Computed values

crystal & symmetry & system & functional & result & experiment \\
\hline
As$_4$In$_2$SnZn(1 0 2) & I-4 & - & r²SCAN+rVV10 & specific surface energy 0.75 J m-2 & - \\
CdP & Pbca & - & r²SCAN+rVV10 & magnetization M 0.00 μB/atom & - \\
MnPd$_6$Tl & I4mm & - & r2SCAN & volume 15.8 Å3/atom & - \\
Ba$_4$Bi$_2$Cd$_2$O$_{12}$ & Amm2 & - & r²SCAN+rVV10 & compression modulus 102 GPa & - \\
Ge$_3$Ni$_{10}$O$_{16}$ & R-3m & - & r²SCAN+U & compression modulus 196 GPa & - \\
magnetite (iron(II,III) oxide) & - & - & phonons alone in PBEsol, with the spins held in order, at 300 K & ρ$_{ph}$(300 K) 293.98 micro-ohm cm; phonon-limited electron mean free path at 300 K 1.1 nm & resistivity 5200 μΩ cm (magnetite, 298 K) \\
B$_2$NbTa$_2$(1 0 0) & Cmmm & - & r2SCAN & specific surface energy 3.24 J m-2 & - \\
HfIrRuSc & F-43m & - & r2SCAN & magnetization M 0.00 μB/atom & - \\
AgZn$_3$ & P6$_3$/mmc & - & r2SCAN & G 43 GPa; Young's modulus E 113 GPa & - \\
ordered SnTe$_{0.2}$S$_{0.8}$ & Cmc2$_1$ & - & phonons at Γ and the response to a field (r²SCAN) & static permittivity entered in the AMSET transport calculation 26.8; effective polar-optical-phonon (POP) energy 25 meV & - \\
LiSe$_2$Zr & P6$_3$/mmc & - & r2SCAN & formation energy from the elements -1.57 eV/atom & - \\
α-magnesium chloride & R-3m & temperature: 300 & r²SCAN+rVV10 & κ$_{ph}$ ∥ c (300 K, BTE, r2SCAN) 1.41 W/m-K & - \\
anatase titanium dioxide & I4$_1$/amd & - & a thermal average over PBEsol's bands (fitted to HSE06's) & conduction-band conductivity mass m*$_σ$ based on HSE06 band energies 0.634 m_e; hole conductivity effective mass (HSE06 bands) 1.727 m_e & - \\
In$_9$KNi$_2$(10-10) & P6/mmm & NM calculation & r2SCAN & specific surface energy 0.56 J m-2 & - \\
C$_3$CaN$_6$Na$_4$ & Im-3m & - & r2SCAN & crystal density 2.25 g/cc; energy above the convex hull of competing phases -21 meV atom⁻¹; E$_{coh}$ 4.87 eV/atom & - \\
KBeAlAs2 & I-4m2 & - & r²SCAN+rVV10 & crystal density 3.46 g/cc; energy above the convex hull of competing phases -25 meV atom⁻¹; E$_{coh}$ 3.54 eV/atom & - \\
Al$_2$C$_2$Sm & Pnma & - & r2SCAN & G 85 GPa; Young's modulus E 214 GPa & - \\
Ag$_5$Br$_2$Cl$_4$ & R-3m & - & rev-vdW-DF2 & magnetization M 0.00 μB/atom & - \\
alpha-sodium aluminate & - & temperature: 300, grain: 20 & r2SCAN & largest eigenvalue of κ$_{lat}$ (r2SCAN, phonon BTE, T = 300 K) 27.83 W/m-K; mean κ$_{lat}$ at 300 K with no phonon–isotope scattering (r2SCAN phonon BTE) 22.99 W/m-K; 4-phonon to total scattering rate ratio for heat-carrying modes (phonon BTE, r2SCAN, 300 K) 6.6 %; phonon mean free path at 50% cumulative lattice thermal conductivity at 300 K (BTE, r2SCAN) 14.4 nm; r2SCAN phonon thermal conductivity in the a direction at 300 K from Boltzmann transport theory 27.83 W/m-K; κ$_L$ along b at 300 K (r2SCAN, phonon BTE) 27.83 W/m-K & - \\
CuO$_{14}$S$_2$Te$_2$Y$_2$ & P-1 & - & r²SCAN+U & formation energy from the elements -2.09 eV/atom & - \\
O$_6$Os$_2$Rb & Fd-3m & - & PBEsol & G 86 GPa; Young's modulus E 215 GPa & - \\
Bi2ThO4F2 & C2/c & - & r2SCAN & crystal density 8.80 g/cc; energy above the convex hull of competing phases 37 meV atom⁻¹; E$_{coh}$ 5.28 eV/atom & - \\
AsSeY$_2$ & R-3m & - & r2SCAN & volume 24.4 Å3/atom & - \\
Cu$_3$O$_{19}$Ta$_7$ & P6$_3$/m & - & r2SCAN & volume 11.7 Å3/atom & - \\